Simulation summary

Within r2SCAN with HSE06 band edges, Ca vacancy in rhombohedral Ca3SiO5 [R3m] (site 9b at 0.17 0.83 0.78, in the growth that favours it most) (remark: The perfect crystal gains by a distortion that a defect or a carrier set off in another calculation, so it is probably unstable at 0 K, and these numbers are for the undistorted form) is found to have a formation energy for E_F in the middle of the band gap of 0.07 eV.

Antisite Ge on the As sublattice in chalcopyrite As2BeGe (in the growth regime where the defect forms most readily) was studied in r2SCAN with HSE06 band edges, where its E_f(q = 0, E_F = E_VBM) equals 1.03 eV and its E_f(q = -1, E_F = E_VBM) equals 1.27 eV.

Within r2SCAN+rVV10 with HSE06 band edges, an Y self-interstitial in Y2Se3 (yttrium(III) selenide) [Fddd, no. 70] (in the growth regime where the defect forms most readily) (remark: further charges may be stable) is found to have a formation energy for E_F in the middle of the band gap of -2.15 eV.

Within DFT (r2SCAN), the (01-11) surface of GaGeHSr [P3m1, no. 156] (top layer Ga, then Sr, from the bulk band edges) is found to have an IP of 4.0 eV.